Relaxed structures from a DFT study of N on O's site next to Si on Al's site in Al2O3 (R-3c)

They can include metastable forms and reference structures, such as a clean host or a free molecule. Learned potentials proposed many of the starting structures, and made any amorphous part.

A periodic cell (Al75NO113Si, charge +1, net moment 1 μB), relaxed in HSE06:
190
Lattice="4.7529 10.9763 -4.3267 7.1293 -9.6043 -4.3267 -11.8822 -1.372 -4.3267" pbc="T T T"
O -0.729 -1.483 -11.898
O 1.638 0.126 -11.918
O -0.92 1.374 -11.903
Al -0.001 -0.004 -11.054
Al 0.002 -2.743 -10.575
Al -2.379 1.372 -10.567
Al 2.378 1.372 -10.574
O -1.655 -5.371 -9.732
O -3.836 -4.121 -9.733
O 0.92 -4.116 -9.735
O -1.65 -2.853 -9.734
O 3.11 -2.863 -9.73
O -4.025 -1.26 -9.733
O 0.73 -1.259 -9.739
O 5.483 -1.267 -9.733
O -1.454 0.001 -9.734
O 3.297 -0.002 -9.743
O -4.025 1.261 -9.736
O 0.727 1.262 -9.739
O 5.48 1.258 -9.738
O -1.648 2.857 -9.731
O 3.103 2.856 -9.737
O -3.832 4.116 -9.735
O 0.918 4.115 -9.734
O -1.651 5.377 -9.726
Al -4.771 -5.473 -8.881
Al -0.002 -5.485 -8.893
Al -2.377 -1.371 -8.89
Al 2.378 -1.374 -8.899
Al 7.13 -1.379 -8.893
Al -4.752 2.743 -8.895
Al 0.001 2.743 -8.89
Al 4.753 2.742 -8.896
Al -2.38 6.863 -8.889
Al -2.382 -4.114 -8.409
Al 2.376 -4.118 -8.415
Al -4.754 0 -8.411
Al -0.001 -0.001 -8.413
Al 4.757 -0.003 -8.416
Al 9.505 -0.005 -8.412
Al -2.374 4.117 -8.405
Al 2.378 4.115 -8.412
Al -4.753 8.235 -8.413
Al -4.754 -8.218 -8.347
O -0.926 -9.598 -7.581
O -3.104 -8.339 -7.576
O -5.494 -6.745 -7.564
O -0.731 -6.749 -7.576
O -3.307 -5.497 -7.58
O 1.456 -5.488 -7.572
O -5.488 -4.227 -7.569
O -0.731 -4.229 -7.571
O 4.053 -4.242 -7.578
O 6.408 -2.651 -7.568
O -3.107 -2.632 -7.569
O 1.652 -2.637 -7.574
O -5.68 -1.37 -7.571
O -0.922 -1.37 -7.567
O 3.834 -1.376 -7.576
O 8.584 -1.373 -7.572
O -3.103 -0.11 -7.565
O 1.651 -0.116 -7.578
O 6.403 -0.12 -7.571
O -5.485 1.484 -7.573
O -0.729 1.484 -7.569
O 4.028 1.482 -7.576
O 8.78 1.483 -7.571
O -3.297 2.745 -7.569
O 1.456 2.743 -7.57
O 6.211 2.741 -7.574
O -5.478 4.006 -7.571
O -0.721 4.004 -7.555
O 4.026 4.004 -7.572
O 8.791 4.006 -7.586
O -7.854 5.603 -7.571
O -3.1 5.598 -7.562
O 1.65 5.594 -7.564
O -5.673 6.865 -7.57
O -0.922 6.858 -7.562
O -3.106 8.122 -7.572
Al -7.141 -6.856 -6.719
Al -2.374 -6.854 -6.725
Al 2.368 -6.863 -6.73
Al -4.757 -2.741 -6.729
Al -0.001 -2.748 -6.734
Al 4.759 -2.739 -6.73
Al 9.512 -2.727 -6.726
Al -7.141 1.372 -6.741
Al -2.379 1.375 -6.732
Al 2.38 1.368 -6.749
Al 7.129 1.368 -6.73
Al -4.754 5.491 -6.731
Al 0.005 5.491 -6.729
Al 4.757 5.491 -6.736
Al -2.378 9.604 -6.734
Al 2.374 -9.606 -6.25
Al -7.136 -1.371 -6.252
Al 2.379 -1.381 -6.26
Al -4.763 2.74 -6.254
Al 4.758 2.743 -6.253
Al -9.52 2.785 -6.256
Al 2.379 6.868 -6.256
Al -4.757 -5.485 -6.238
Al -0.001 -5.488 -6.249
Al 4.725 -5.472 -6.25
Al -2.379 -1.37 -6.245
Al 7.13 -1.373 -6.247
Al 0.004 2.737 -6.247
Al -2.371 6.854 -6.243
Al 7.129 6.862 -6.248
O 3.11 -8.119 -5.412
O 0.922 -6.862 -5.41
O 5.706 -6.864 -5.445
O -1.652 -5.599 -5.41
O 3.103 -5.601 -5.406
O 7.808 -5.626 -5.412
O -8.781 -4 -5.407
O -4.028 -4.004 -5.406
O 0.725 -4.007 -5.409
O 5.476 -4.011 -5.407
O 3.298 -2.751 -5.413
O -6.212 -2.742 -5.406
O -1.457 -2.74 -5.406
O -8.792 -1.475 -5.416
O -4.028 -1.481 -5.407
O 0.73 -1.493 -5.415
O 5.48 -1.488 -5.409
O -6.416 0.117 -5.411
O -1.644 0.122 -5.387
O 3.104 0.105 -5.417
O -8.619 1.38 -5.438
O -3.834 1.375 -5.406
O 0.913 1.353 -5.419
O 5.674 1.371 -5.41
O -6.416 2.632 -5.413
O -1.645 2.632 -5.397
O 3.101 2.63 -5.409
O -4.033 4.223 -5.409
O 0.753 4.194 -5.359
O 5.481 4.23 -5.41
O -1.439 5.463 -5.383
O 3.311 5.505 -5.417
O 0.732 6.735 -5.407
O 5.485 6.753 -5.407
O 3.105 8.349 -5.412
O 0.92 9.602 -5.408
Al 4.745 -8.251 -4.558
Al -2.378 -4.115 -4.569
Al 2.371 -4.115 -4.564
Al -9.5 0.008 -4.567
Al -4.761 0 -4.569
Al 0.011 -0.02 -4.588
Al 4.756 -0.001 -4.57
Al -2.399 4.101 -4.585
Al 2.436 4.143 -4.588
Al 4.752 8.234 -4.564
Al 2.375 -6.862 -4.086
Al -4.757 -2.744 -4.085
Al -0.004 -2.746 -4.09
Al 4.743 -2.741 -4.083
Al 2.369 1.332 -4.121
Al -7.126 1.377 -4.089
Al -2.39 1.377 -4.085
Al 0.019 5.475 -4.079
Al 4.77 5.501 -4.089
O -0.739 -1.236 -3.253
O 1.434 -0.019 -3.254
O 4.012 1.26 -3.253
O 3.828 4.123 -3.258
O 1.651 -5.377 -3.246
O -0.922 -4.112 -3.248
O 3.828 -4.114 -3.242
O -3.107 -2.857 -3.244
O 1.643 -2.856 -3.245
O -5.482 -1.258 -3.246
O 4.019 -1.258 -3.247
O -3.298 0.005 -3.242
O -5.481 1.261 -3.248
O -0.742 1.339 -3.174
N 1.531 2.789 -3.17
O -3.105 2.864 -3.244
O -0.859 4.04 -3.179
O 1.66 5.387 -3.242
Al -2.389 -1.372 -2.403
Al 2.374 -1.377 -2.405
Si -0.049 2.725 -2.323
Al -0.008 -0.026 -1.93
O 0.917 -1.369 -1.081
O -1.647 -0.11 -1.08
O 0.694 1.521 -1.116

A periodic cell (Al75NO113Si), relaxed in HSE06:
190
Lattice="4.7529 10.9763 -4.3267 7.1293 -9.6043 -4.3267 -11.8822 -1.372 -4.3267" pbc="T T T"
O -0.729 -1.481 -11.898
O 1.641 0.122 -11.912
O -0.922 1.374 -11.904
Al -0.001 0 -11.055
Al -0.001 -2.744 -10.577
Al -2.378 1.372 -10.576
Al 2.378 1.372 -10.577
O -1.66 -5.386 -9.735
O -3.838 -4.113 -9.726
O 0.919 -4.117 -9.736
O -1.649 -2.856 -9.733
O 3.104 -2.859 -9.732
O -4.024 -1.258 -9.732
O 0.727 -1.26 -9.737
O 5.479 -1.261 -9.733
O -1.456 0 -9.735
O 3.295 -0.002 -9.738
O -4.024 1.263 -9.736
O 0.726 1.261 -9.739
O 5.481 1.26 -9.735
O -1.651 2.856 -9.739
O 3.102 2.856 -9.737
O -3.833 4.116 -9.738
O 0.918 4.116 -9.738
O -1.653 5.378 -9.734
Al -4.765 -5.479 -8.889
Al -0.008 -5.491 -8.899
Al -2.376 -1.373 -8.89
Al 2.375 -1.372 -8.893
Al 7.129 -1.372 -8.891
Al -4.758 2.745 -8.894
Al -0.002 2.745 -8.892
Al 4.751 2.743 -8.892
Al -2.38 6.862 -8.891
Al -4.757 -8.225 -8.395
Al -2.38 -4.121 -8.416
Al 2.375 -4.118 -8.415
Al -4.754 -0.002 -8.411
Al 0.002 0.002 -8.411
Al 4.752 0 -8.412
Al 9.504 -0.001 -8.41
Al -2.379 4.117 -8.413
Al 2.375 4.114 -8.411
Al -4.755 8.237 -8.415
O -0.921 -9.606 -7.567
O -3.106 -8.34 -7.577
O -5.491 -6.748 -7.57
O -0.725 -6.747 -7.566
O -3.306 -5.496 -7.578
O 1.458 -5.486 -7.571
O -5.486 -4.228 -7.569
O -0.73 -4.228 -7.573
O 4.044 -4.239 -7.575
O -3.102 -2.634 -7.568
O 1.651 -2.637 -7.573
O 6.401 -2.64 -7.569
O -5.67 -1.376 -7.571
O -0.92 -1.369 -7.566
O 3.833 -1.376 -7.573
O 8.582 -1.364 -7.567
O -3.101 -0.111 -7.565
O 1.651 -0.115 -7.575
O 6.4 -0.114 -7.57
O -5.478 1.483 -7.57
O -0.733 1.485 -7.575
O 4.025 1.481 -7.575
O 8.779 1.487 -7.573
O -3.298 2.746 -7.571
O 1.453 2.743 -7.574
O 6.211 2.743 -7.574
O -5.481 4.006 -7.576
O -0.733 4.005 -7.575
O 4.027 4.004 -7.579
O 8.788 4.008 -7.588
O -7.854 5.606 -7.571
O -3.105 5.6 -7.568
O 1.649 5.602 -7.577
O -5.673 6.865 -7.571
O -0.925 6.858 -7.567
O -3.106 8.122 -7.572
Al -7.136 -6.857 -6.727
Al -2.375 -6.858 -6.729
Al 2.373 -6.859 -6.731
Al -4.752 -2.743 -6.729
Al 0.001 -2.748 -6.732
Al 4.755 -2.743 -6.729
Al 9.507 -2.741 -6.729
Al -7.133 1.373 -6.729
Al -2.377 1.377 -6.731
Al 2.378 1.371 -6.716
Al 7.127 1.372 -6.729
Al -4.758 5.488 -6.734
Al 0.002 5.486 -6.732
Al 4.747 5.484 -6.727
Al -2.376 9.604 -6.729
Al -0.001 -5.49 -6.251
Al -7.128 -1.369 -6.252
Al 2.38 -1.372 -6.251
Al -9.515 2.719 -6.278
Al -4.758 2.743 -6.254
Al 2.376 -9.602 -6.249
Al -4.756 -5.488 -6.246
Al 4.75 -5.488 -6.25
Al -2.374 -1.369 -6.244
Al 7.129 -1.371 -6.246
Al 0.005 2.746 -6.248
Al 4.749 2.743 -6.248
Al -2.377 6.857 -6.244
Al 2.376 6.852 -6.241
Al 7.124 6.86 -6.249
O 5.714 -6.867 -5.452
O 3.112 -8.118 -5.412
O 0.924 -6.862 -5.409
O -1.651 -5.598 -5.41
O 3.109 -5.601 -5.408
O 7.813 -5.616 -5.415
O -8.782 -4.003 -5.408
O -4.027 -4.004 -5.408
O 0.726 -4.008 -5.408
O 5.476 -4.007 -5.408
O -6.209 -2.743 -5.405
O -1.455 -2.742 -5.404
O 3.296 -2.749 -5.411
O -8.785 -1.478 -5.413
O -4.021 -1.482 -5.405
O 0.73 -1.494 -5.413
O 5.477 -1.484 -5.407
O -6.395 0.11 -5.405
O -1.639 0.123 -5.388
O 3.098 0.106 -5.404
O -8.566 1.377 -5.383
O -3.827 1.375 -5.407
O 0.909 1.355 -5.432
O 5.676 1.371 -5.409
O -6.395 2.633 -5.404
O -1.647 2.637 -5.402
O 3.108 2.627 -5.422
O -4.03 4.227 -5.411
O 0.714 4.248 -5.431
O 5.483 4.227 -5.414
O -1.459 5.481 -5.388
O 3.291 5.477 -5.405
O 5.477 6.749 -5.409
O 0.721 6.757 -5.414
O 3.104 8.346 -5.409
O 0.921 9.608 -5.407
Al 4.757 -8.238 -4.571
Al -2.378 -4.117 -4.563
Al 2.373 -4.118 -4.566
Al -9.498 0.012 -4.573
Al -4.751 0.001 -4.567
Al 0.024 -0.008 -4.585
Al 4.743 0.006 -4.566
Al -2.392 4.111 -4.579
Al 4.751 8.23 -4.564
Al 2.344 4.081 -4.539
Al 2.375 -6.862 -4.087
Al -4.754 -2.744 -4.084
Al -0.004 -2.743 -4.086
Al 4.747 -2.74 -4.085
Al -7.127 1.373 -4.085
Al -2.377 1.382 -4.084
Al 0.018 5.487 -4.087
Al 4.741 5.483 -4.088
Al 2.356 1.399 -4.048
O -0.736 -1.235 -3.251
O 1.648 -5.378 -3.246
O -0.922 -4.113 -3.242
O 3.828 -4.114 -3.244
O -3.105 -2.854 -3.245
O 1.643 -2.857 -3.244
O -5.477 -1.26 -3.242
O 4.022 -1.263 -3.242
O -3.29 0.008 -3.242
O 1.438 -0.02 -3.248
O -5.477 1.261 -3.243
O -0.717 1.344 -3.192
O 4.037 1.253 -3.242
O -3.104 2.862 -3.247
N 1.582 2.864 -3.211
O -0.879 4.063 -3.194
O 3.85 4.12 -3.242
O 1.647 5.424 -3.249
Al -2.382 -1.374 -2.402
Al 2.375 -1.374 -2.406
Si 0.058 2.755 -2.418
Al 0 -0.007 -1.925
O 0.917 -1.37 -1.079
O -1.646 -0.11 -1.083
O 0.7 1.513 -1.099

A periodic cell (Al75NO113Si, charge -2), relaxed in HSE06:
190
Lattice="4.7529 10.9763 -4.3267 7.1293 -9.6043 -4.3267 -11.8822 -1.372 -4.3267" pbc="T T T"
O -0.731 -1.477 -11.907
O 1.646 0.104 -11.922
O -0.962 1.384 -11.867
Al -0.001 0.008 -11.064
Al 0 -2.742 -10.576
Al -2.381 1.37 -10.567
Al 2.376 1.373 -10.642
O 3.299 0 -9.767
O 0.729 1.257 -9.766
O 5.485 1.26 -9.751
O 3.103 2.855 -9.768
O -1.646 -5.337 -9.728
O -3.837 -4.098 -9.719
O 0.922 -4.114 -9.736
O 3.097 -2.859 -9.738
O -1.649 -2.837 -9.736
O -4.029 -1.262 -9.726
O 0.727 -1.263 -9.748
O 5.489 -1.26 -9.735
O -1.459 -0.007 -9.739
O -4.025 1.255 -9.727
O -1.65 2.861 -9.738
O -3.827 4.096 -9.738
O 0.92 4.117 -9.746
O -1.647 5.373 -9.732
Al -4.76 -5.477 -8.884
Al 0.005 -5.485 -8.891
Al -2.375 -1.362 -8.888
Al 2.376 -1.355 -8.899
Al 7.121 -1.378 -8.885
Al -4.759 2.738 -8.893
Al 0.015 2.735 -8.898
Al 4.738 2.733 -8.904
Al -2.377 6.841 -8.881
Al -4.77 -8.225 -8.396
Al -2.371 -4.112 -8.414
Al 2.377 -4.107 -8.415
Al -4.772 -0.013 -8.41
Al 0.018 0.01 -8.41
Al 4.739 0.007 -8.411
Al 9.493 0.004 -8.41
Al -2.369 4.105 -8.415
Al 2.377 4.096 -8.41
Al -4.735 8.21 -8.371
O -0.913 -9.614 -7.597
O -3.102 -8.34 -7.595
O -5.491 -6.741 -7.555
O -3.295 -5.479 -7.567
O 1.464 -5.473 -7.564
O -5.481 -4.226 -7.568
O -0.724 -4.211 -7.568
O 4.017 -4.222 -7.569
O -3.097 -2.631 -7.567
O 1.642 -2.638 -7.573
O 6.408 -2.634 -7.569
O -5.68 -1.376 -7.553
O -0.919 -1.365 -7.569
O 3.844 -1.406 -7.625
O 8.581 -1.359 -7.564
O -3.112 -0.116 -7.57
O 1.656 -0.125 -7.6
O 6.396 -0.112 -7.568
O -5.468 1.487 -7.567
O -0.765 1.489 -7.631
O 4.038 1.488 -7.606
O 8.762 1.481 -7.566
O -3.294 2.741 -7.57
O 1.444 2.745 -7.601
O 6.219 2.741 -7.577
O -5.47 4.012 -7.584
O -0.733 4.01 -7.577
O 4.054 4.032 -7.637
O 8.758 4.008 -7.566
O -7.854 5.613 -7.572
O -3.096 5.58 -7.564
O 1.656 5.598 -7.573
O -0.908 6.846 -7.567
O -5.674 6.853 -7.564
O -0.701 -6.718 -7.538
O -3.087 8.075 -7.53
Al -7.133 -6.862 -6.728
Al -2.375 -6.863 -6.737
Al 2.377 -6.855 -6.731
Al -4.737 -2.751 -6.73
Al 0.003 -2.734 -6.722
Al 4.754 -2.734 -6.737
Al 9.506 -2.729 -6.729
Al -2.363 1.364 -6.735
Al 7.121 1.37 -6.722
Al -7.083 1.455 -6.678
Al -4.748 5.484 -6.729
Al 0.008 5.477 -6.722
Al 4.738 5.479 -6.734
Al -2.378 9.599 -6.733
Al 2.38 1.373 -6.553
Al 4.73 -5.464 -6.251
Al 2.377 -1.368 -6.274
Al 0.005 2.745 -6.27
Al 4.759 2.746 -6.284
Al -9.535 2.78 -6.259
Al -4.71 2.758 -6.251
Al 7.119 6.817 -6.251
Al 2.376 -9.607 -6.249
Al -4.751 -5.491 -6.245
Al 0 -5.482 -6.242
Al -7.075 -1.407 -6.224
Al -2.368 -1.366 -6.242
Al 7.118 -1.368 -6.24
Al 2.38 6.837 -6.233
Al -2.37 6.855 -6.235
O 3.163 2.702 -5.553
O 3.147 0.037 -5.521
O 0.83 1.358 -5.545
O 3.101 -8.122 -5.41
O 0.929 -6.864 -5.415
O 5.604 -6.817 -5.4
O -1.651 -5.593 -5.412
O 3.088 -5.593 -5.411
O 7.827 -5.58 -5.365
O -8.783 -4.1 -5.392
O -4.009 -4.012 -5.409
O 0.724 -4 -5.401
O 5.476 -3.99 -5.406
O -6.171 -2.78 -5.4
O 3.294 -2.754 -5.418
O -1.456 -2.74 -5.401
O -4.019 -1.487 -5.405
O 0.728 -1.483 -5.399
O 5.475 -1.477 -5.405
O -6.392 0.119 -5.402
O -1.647 0.11 -5.408
O -3.824 1.364 -5.41
O 5.676 1.373 -5.401
O -1.658 2.638 -5.419
O -6.315 2.672 -5.388
O -4.009 4.24 -5.409
O 0.719 4.242 -5.423
O 5.502 4.234 -5.432
O -1.454 5.494 -5.401
O 3.297 5.473 -5.407
O 5.472 6.747 -5.411
O 0.73 6.755 -5.405
O 3.098 8.338 -5.404
O 0.906 9.594 -5.41
O -8.624 -1.715 -5.296
O -8.465 1.588 -5.313
Al -9.498 -0.019 -4.733
Al 4.743 -8.218 -4.559
Al -2.366 -4.124 -4.558
Al 2.374 -4.109 -4.567
Al -4.75 -0.001 -4.565
Al 4.653 0.03 -4.603
Al 0.072 0.078 -4.602
Al 2.388 3.957 -4.578
Al -2.366 4.119 -4.564
Al 4.751 8.23 -4.564
Al 2.366 -6.861 -4.091
Al -4.747 -2.759 -4.084
Al -0.001 -2.72 -4.082
Al 4.751 -2.731 -4.099
Al -7.125 1.39 -4.053
Al -2.37 1.364 -4.097
Al 0.034 5.475 -4.082
Al 4.74 5.486 -4.102
O 3.833 -4.12 -3.253
O -5.481 -1.269 -3.253
O -3.114 2.854 -3.256
O 1.645 -5.376 -3.247
O -0.919 -4.107 -3.243
O -3.105 -2.862 -3.243
O 1.649 -2.863 -3.24
O -0.726 -1.258 -3.222
O 4.024 -1.263 -3.242
O -3.303 -0.008 -3.246
O 1.481 -0.021 -3.224
O -0.748 1.244 -3.242
O -5.474 1.26 -3.239
O 4.035 1.282 -3.218
N 1.637 2.857 -3.219
O -0.948 4.136 -3.241
O 3.88 4.141 -3.243
O 1.649 5.418 -3.222
Si 2.36 1.409 -2.737
Al -2.389 -1.386 -2.404
Al -0.047 2.762 -2.392
Al 2.411 -1.445 -2.344
Al -0.064 -0.023 -1.898
O 0.928 -1.381 -1.075
O -1.699 -0.127 -1.071
O 0.486 1.46 -0.981

A periodic cell (Al75NO113Si, charge +1, net moment 1 μB), relaxed in DD-r2SCAN (32.2% exact exchange):
190
Lattice="4.7188 10.8976 -4.2966 7.0782 -9.5354 -4.2966 -11.797 -1.3622 -4.2966" pbc="T T T"
O -0.724 -1.471 -11.816
O 1.626 0.124 -11.835
O -0.913 1.364 -11.821
Al -0.001 -0.004 -10.976
Al 0.002 -2.723 -10.502
Al -2.361 1.362 -10.495
Al 2.361 1.362 -10.502
O -1.642 -5.332 -9.664
O -3.808 -4.091 -9.666
O 0.914 -4.086 -9.668
O -1.637 -2.832 -9.667
O 3.089 -2.842 -9.663
O -3.996 -1.252 -9.666
O 0.725 -1.25 -9.671
O 5.444 -1.259 -9.666
O -1.445 0.001 -9.667
O 3.273 -0.002 -9.676
O 5.441 1.25 -9.671
O -3.996 1.253 -9.668
O 0.723 1.254 -9.672
O -1.636 2.835 -9.664
O 3.081 2.835 -9.67
O -3.805 4.086 -9.667
O 0.911 4.086 -9.668
O -1.638 5.339 -9.659
Al -4.735 -5.434 -8.819
Al -0.001 -5.445 -8.83
Al -2.36 -1.361 -8.828
Al 2.362 -1.364 -8.837
Al 7.08 -1.369 -8.831
Al -4.718 2.724 -8.833
Al 0.001 2.723 -8.828
Al 4.719 2.722 -8.834
Al -2.363 6.813 -8.827
Al -2.364 -4.084 -8.351
Al 2.36 -4.088 -8.357
Al -4.719 0 -8.354
Al 0 -0.001 -8.355
Al 4.723 -0.004 -8.359
Al 9.437 -0.005 -8.355
Al 2.361 4.086 -8.355
Al -4.719 8.176 -8.356
Al -4.72 -8.16 -8.29
Al -2.357 4.087 -8.348
O -0.918 -9.53 -7.529
O -3.082 -8.278 -7.523
O -5.455 -6.698 -7.512
O -0.726 -6.701 -7.524
O -3.282 -5.457 -7.528
O 1.447 -5.449 -7.52
O -5.448 -4.197 -7.517
O -0.726 -4.198 -7.519
O 4.024 -4.211 -7.525
O -3.085 -2.614 -7.517
O 1.64 -2.619 -7.522
O 6.362 -2.633 -7.515
O -5.638 -1.36 -7.519
O -0.914 -1.36 -7.515
O 3.808 -1.367 -7.523
O 8.523 -1.363 -7.52
O -3.081 -0.109 -7.513
O 1.639 -0.115 -7.526
O 6.357 -0.118 -7.519
O -5.446 1.473 -7.521
O -0.723 1.472 -7.517
O 3.999 1.47 -7.524
O 8.717 1.472 -7.519
O -3.273 2.725 -7.516
O 1.446 2.723 -7.518
O 6.168 2.722 -7.521
O -5.438 3.978 -7.519
O -0.717 3.976 -7.504
O 3.997 3.976 -7.52
O 8.727 3.978 -7.534
O -7.798 5.562 -7.519
O -3.078 5.557 -7.509
O 1.638 5.553 -7.513
O -5.631 6.815 -7.518
O -0.914 6.808 -7.509
O -3.084 8.064 -7.52
Al -7.089 -6.807 -6.672
Al -2.356 -6.805 -6.678
Al 2.351 -6.814 -6.683
Al -4.722 -2.721 -6.681
Al -0.001 -2.728 -6.687
Al 4.725 -2.72 -6.683
Al 9.444 -2.707 -6.679
Al -7.09 1.362 -6.694
Al -2.361 1.365 -6.684
Al 2.363 1.358 -6.703
Al 7.078 1.358 -6.683
Al -4.719 5.451 -6.684
Al 0.006 5.451 -6.681
Al 4.723 5.451 -6.689
Al -2.361 9.535 -6.687
Al 2.357 -9.537 -6.208
Al -4.723 -5.446 -6.196
Al 0 -5.448 -6.207
Al 4.691 -5.433 -6.207
Al -7.085 -1.362 -6.21
Al -2.361 -1.36 -6.203
Al 2.362 -1.372 -6.217
Al 7.08 -1.363 -6.205
Al -4.729 2.721 -6.211
Al 0.005 2.717 -6.205
Al 4.724 2.723 -6.211
Al -9.451 2.768 -6.212
Al -2.354 6.804 -6.2
Al 2.362 6.819 -6.213
Al 7.078 6.813 -6.205
O 3.088 -8.061 -5.375
O 0.914 -6.813 -5.373
O 5.664 -6.816 -5.408
O -1.639 -5.558 -5.373
O 3.081 -5.56 -5.369
O 7.753 -5.585 -5.376
O -8.717 -3.972 -5.37
O -3.998 -3.976 -5.369
O 0.721 -3.978 -5.372
O 5.437 -3.984 -5.37
O -6.168 -2.723 -5.369
O -1.447 -2.72 -5.368
O 3.274 -2.731 -5.376
O -8.728 -1.464 -5.379
O -3.999 -1.47 -5.37
O 0.725 -1.481 -5.378
O 5.442 -1.477 -5.371
O -6.37 0.116 -5.374
O -1.632 0.12 -5.35
O 3.083 0.102 -5.38
O 0.906 1.343 -5.382
O -8.559 1.371 -5.401
O -3.808 1.365 -5.369
O 5.633 1.361 -5.373
O -6.369 2.614 -5.376
O -1.632 2.613 -5.36
O 3.08 2.611 -5.373
O -4.003 4.192 -5.372
O 5.442 4.199 -5.372
O 3.287 5.465 -5.38
O 0.728 6.687 -5.369
O 5.446 6.706 -5.37
O 3.084 8.288 -5.375
O 0.913 9.534 -5.371
O 0.747 4.164 -5.324
O -1.429 5.424 -5.346
Al 0.01 -0.02 -4.555
Al -2.381 4.071 -4.552
Al 2.418 4.113 -4.556
Al 4.711 -8.191 -4.526
Al -2.36 -4.085 -4.537
Al 2.354 -4.086 -4.531
Al -9.432 0.007 -4.535
Al -4.727 0 -4.537
Al 4.724 -0.001 -4.538
Al 4.719 8.175 -4.532
Al 2.358 -6.813 -4.058
Al -4.723 -2.724 -4.058
Al -0.003 -2.726 -4.062
Al 4.71 -2.722 -4.056
Al 2.355 1.319 -4.097
Al -7.076 1.367 -4.062
Al -2.374 1.367 -4.058
Al 0.019 5.436 -4.051
Al 4.735 5.461 -4.061
O 1.639 -5.339 -3.224
O -0.914 -4.082 -3.225
O 3.801 -4.084 -3.22
O -3.085 -2.835 -3.222
O 1.631 -2.835 -3.223
O -5.443 -1.25 -3.224
O -0.733 -1.228 -3.23
O 3.99 -1.25 -3.225
O -3.273 0.005 -3.22
O 1.425 -0.018 -3.231
O -5.443 1.253 -3.226
O -0.737 1.33 -3.153
O 3.983 1.252 -3.232
O -3.082 2.843 -3.221
N 1.518 2.768 -3.153
O -0.852 4.01 -3.158
O 3.801 4.093 -3.236
O 1.648 5.349 -3.219
Al -2.371 -1.362 -2.386
Al 2.357 -1.368 -2.388
Si -0.052 2.705 -2.305
Al -0.007 -0.026 -1.917
O 0.91 -1.359 -1.074
O -1.635 -0.108 -1.073
O 0.688 1.51 -1.108
